{"compound": "ZrC", "space_group": "Fm-3m, cubic", "system": "Ni dissolved, chemical potentials bounded by the elemental phases or spontaneous vacancy formation, competing compounds not considered", "method": "RPBE on r²SCAN geometries", "remark": "the same calculation in r2SCAN missed its lab check", "equilibrium activation energy Q for diffusion via C vacancies in the Zr-rich limit, measured from its lowest-energy site [eV]": 2.29, "equilibrium activation energy for diffusion by the C vacancy mechanism, relative to its most stable site (C-rich limit) [eV]": 3.17}